Computed values

Task: estimate the r²SCAN+rVV10 result for Si-substituted Pbca HfO₂ (antipolar orthorhombic), Si/(all cations) = 18.8% (fully relaxed Hf₂₆Si₆O₆₄ supercell, one special quasi-random structure).
Answer: CN_eff(Si) 4.5, mean interatomic distance from Si to its bonded neighbors 1.718 Å, CN_eff(Hf) 6.5, mean interatomic distance from Hf to its bonded neighbors 2.121 Å, CN_eff(O) 2.6 and mean interatomic distance from O to its bonded neighbors 1.983 Å

Task: estimate the r²SCAN+rVV10 result for P21/c Hf₀.₅Zr₀.₅O₂ with 6.25% of the cations replaced by Si (film constrained in plane to the (001) net of the polar phase, biaxially strained by -3%, own lowest-energy orientation, alloy modeled by one Hf₁₅Zr₁₅Si₂O₆₄ SQS) (remark: the monoclinic phase is strongly distorted).
Answer: CN_eff(Si) 4.8, mean interatomic distance from Si to its bonded neighbors 1.731 Å, CN_eff(Hf) 6.4, mean interatomic distance from Hf to its bonded neighbors 2.099 Å, CN_eff(Zr) 6.3 and mean interatomic distance from Zr to its bonded neighbors 2.110 Å

Q: What does r²SCAN+rVV10 give for Si-doped polar orthorhombic HfO₂ (Pca2₁) with Si on 6.25% of cation sites ((001) film, 0% epitaxial strain, one Hf₃₀Si₂O₆₄ SQS supercell)?
A: The CN_eff(Si) is 5.3, the mean interatomic distance from Si to its bonded neighbors is 1.803 Å, the CN_eff(Hf) is 6.4, the mean interatomic distance from Hf to its bonded neighbors is 2.116 Å, the CN_eff(O) is 3.1 and the mean interatomic distance from O to its bonded neighbors is 2.080 Å.

Task: estimate the r²SCAN+rVV10 result for Gd–Si co-doped polar o-phase Hf₀.₅Zr₀.₅O₂ (Pca2_1) with Gd on 6.25% and Si on 3.12% of cation sites, compensated by vacancies on 1.56% of O sites (fully relaxed Zr₁₅Hf₁₄Gd₂SiO₆₃ supercell, one special quasi-random structure).
Answer: CN_eff(Si) 4.0, mean interatomic distance from Si to its bonded neighbors 1.680 Å, CN_eff(O) 3.2 and mean interatomic distance from O to its bonded neighbors 2.107 Å

Q: What does r²SCAN+rVV10 give for m-phase Hf₀.₅Zr₀.₅O₂ (P21/c), Si dopant at 6.25% of cation sites, non-charge-compensated O vacancies at 1.56% of O sites (fully relaxed Hf₁₅Zr₁₅Si₂O₆₃ supercell, one special quasi-random structure)?
A: The CN_eff(Si) is 3.9, the mean interatomic distance from Si to its bonded neighbors is 1.752 Å, the CN_eff(Hf) is 6.5, the mean interatomic distance from Hf to its bonded neighbors is 2.117 Å, the CN_eff(Zr) is 6.4 and the mean interatomic distance from Zr to its bonded neighbors is 2.126 Å.

Q: What does r²SCAN+rVV10 give for tetragonal (P42/nmc) ZrO₂ with Si on 12.5% of the cation sites, the dopants occupying adjacent cation planes in turn, normal to the c axis of the polar phase (Zr₂₈Si₄O₆₄ cell at its equilibrium lattice parameters)?
A: The CN_eff(Si) is 4.0, the mean interatomic distance from Si to its bonded neighbors is 1.664 Å, the CN_eff(Zr) is 6.5, the mean interatomic distance from Zr to its bonded neighbors is 2.140 Å, the CN_eff(O) is 2.7 and the mean interatomic distance from O to its bonded neighbors is 2.015 Å.

Task: estimate the r²SCAN+rVV10 result for Si-substituted HfO₂ in the antipolar orthorhombic Pbca structure (6.25% of cation sites) with uncompensated vacancies on 3.12% of the O sublattice (fully relaxed Hf₃₀Si₂O₆₂ supercell, one special quasi-random structure).
Answer: CN_eff(Si) 3.2, mean interatomic distance from Si to its bonded neighbors 1.772 Å, CN_eff(Hf) 6.7, mean interatomic distance from Hf to its bonded neighbors 2.128 Å, CN_eff(O) 3.2 and mean interatomic distance from O to its bonded neighbors 2.097 Å

Q: What does r²SCAN+rVV10 give for P21/c ZrO₂ with 6.25% of the cations replaced by Si (film constrained in plane to the (001) net of the polar phase, biaxially strained by 0%, own lowest-energy orientation, alloy modeled by one Zr₃₀Si₂O₆₄ SQS)?
A: The CN_eff(Si) is 4.0, the mean interatomic distance from Si to its bonded neighbors is 1.662 Å, the CN_eff(Zr) is 6.5, the mean interatomic distance from Zr to its bonded neighbors is 2.136 Å, the CN_eff(O) is 3.1 and the mean interatomic distance from O to its bonded neighbors is 2.079 Å.

Task: estimate the r²SCAN+rVV10 result for tetragonal (P42/nmc) ZrO2 with Si on 6.25% of the cation sites and Ti on 6.25% of the cation sites (stress-free, one quasi-random Zr28Si2Ti2O64 cell) (remark: the tetragonal cell is distorted, and is tetragonal only on average).
Answer: CN_eff(Si) 4.0, mean interatomic distance from Si to its bonded neighbors 1.664 Å, CN_eff(Zr) 6.3, mean interatomic distance from Zr to its bonded neighbors 2.132 Å, CN_eff(Ti) 5.8 and mean interatomic distance from Ti to its bonded neighbors 1.994 Å

Q: What does r²SCAN+rVV10 give for Si-substituted anatase TiO₂ (2 Si on Ti sites per 8 formula units) (single SQS, zero stress, space group C2/m) (remark: not checked against measurements)?
A: The CN_eff(Si) is 6, the Δr_max(Si) from the ideal site is 0.09 Å and the Δr_max(O) from the ideal site is 0.23 Å.

Task: estimate the r²SCAN+rVV10 result for rutile TiO₂ with 1 Ti replaced by Si in a supercell of 8 formula units (epitaxial (110) film fully strained on IrO₂, monoclinic Cm phase) (remark: not checked against measurements; for one orientation of the dopants).
Answer: CN_eff(Si) 4.8, Δr_max(Si) from the ideal site 0.36 Å and Δr_max(O) from the ideal site 0.31 Å